Computed values

We ran transition-state theory on HSE06-D3(BJ)//r2SCAN+rVV10 on the reaction SiH3CH3(g) → SiH2CH3* + H* (dissociative adsorption) at facing atoms of two dimer rows (bare Si and bare Si) on clean silicon (001) surface with a 2×1 reconstruction (2.36 nm² surface cell) (remark: r2SCAN+rVV10 missed its lab check on barriers; a lower path may exist; a state with two lone dangling bonds may have a lower, spin-polarized form) and found that its log₁₀ of the rate of crossing the barrier from the gas, per free site, in s⁻¹, at p = 1 Torr and T = 1000 °C is 4.4.
We ran transition-state theory on rev-vdW-DF2//r2SCAN+rVV10 on the etch step (*O)3Si(OH) + HCl(g) → (*O)3SiCl + H2O(g) (HCl replacing OH) on amorphous SiO2 with 4.1 OH per nm² (at a site where one Si atom starts bonded to O at 1.60, O at 1.63, O at 1.64, O at 1.64 Å, 1.45 nm² cell) (remark: r2SCAN+rVV10 missed its lab check on barriers; one patch of a glass that a learned potential made; one site of one small amorphous model; the surface is metastable, as it has a lower form) and found that its log10 of the rate per vacant site in s⁻¹ for barrier crossing from the gas phase, 1 Torr and 25 °C is -11.9, its log10 of the rate per vacant site in s⁻¹ for barrier crossing from the gas phase, 1 Torr and 250 °C is -5.9, its log10 of the rate per vacant site in s⁻¹ for barrier crossing from the gas phase, 1 Torr and 600 °C is -2.6, its log10 of the rate coefficient in s⁻¹ for crossing the activation barrier from the adsorbed state, 25 °C is -6.9, its log10 of the rate coefficient in s⁻¹ for crossing the activation barrier from the adsorbed state, 250 °C is 1.2 and its log10 of the rate coefficient in s⁻¹ for crossing the activation barrier from the adsorbed state, 600 °C is 5.4.
We ran transition-state theory on rev-vdW-DF2//r2SCAN+rVV10 on the reaction GeH4(g) → GeH3* + H* (dissociative adsorption) at neighbouring atoms of two dimers in one row (bare Ge and bare Ge) on clean Si(001)-2×1 (2.36 nm² cell) (remark: r2SCAN+rVV10 missed its lab check on barriers; a state with two lone dangling bonds may have a lower, spin-polarized form) and found that its log₁₀ of the rate of crossing the barrier from the gas, per free site, in s⁻¹, at p = 1 Torr and T = 400 °C is 1.0, its log₁₀ of the rate of crossing the barrier from the gas, per free site, in s⁻¹, at p = 1 Torr and T = 600 °C is 1.5, its log₁₀ of the rate of crossing the barrier from the gas, per free site, in s⁻¹, at p = 1 Torr and T = 800 °C is 1.9, its log₁₀ of the rate of crossing the barrier from the gas, per free site, in s⁻¹, at p = 1 Torr and T = 1000 °C is 2.1, its lg(k/s⁻¹), adsorbed state → TS, at 400 °C is 7.9 and its lg(k/s⁻¹), adsorbed state → TS, at 600 °C is 8.8.